Simulation summary

At the PBE level, hexagonal Li$_3$P (remark: doubtful: it includes the strain energy of another functional's geometry) shows a formation enthalpy of -0.72 eV/atom. According to r²SCAN+rVV10, HfSnGe$_2$O$_8$ (#3) (remark: doubtful: it includes the strain energy of another functional's geometry) has a formation enthalpy of -2.38 eV/atom. At the PBEsol level, Al$_2$NP (#160) shows a formation enthalpy of -0.70 eV/atom. At the PBE level, MgZnCdO3 (Cm) shows a formation enthalpy of -1.69 eV/atom. According to PBEsol, W$_4$Ti (#12) has a formation enthalpy of -0.07 eV/atom. At the LDA level, Ta$_3$W$_3$B$_2$P$_2$ (#38) (remark: doubtful: it includes the strain energy of another functional's geometry) shows a formation enthalpy of -0.46 eV/atom. According to PBE+D3(BJ), a sheet of Bi5SbTe9 (Cm) (1 layer) has a formation enthalpy of -0.12 eV/atom. At the PET-OMat-S (machine-learned potential) level, SrLaI4 (C2/c) shows a formation enthalpy of -1.68 eV/atom.